{"compound": "monoclinic hafnium oxide", "space_group": "P2₁/c", "system": "Mo in an interstitial position (Moᵢ), net magnetization 2 μB (q = +2), 1 μB (q = +1), metastable geometry for q = +1", "method": "HISS + one-dimensional multiphonon theory with HSE06 coupling", "remark": "other routes probably dominate; depends on where the coupling is taken; such values missed their lab check badly, and real capture can be far faster", "direct MPE electron capture cross section at 300 K (initial charge +2) [cm²]": 2.4e-21}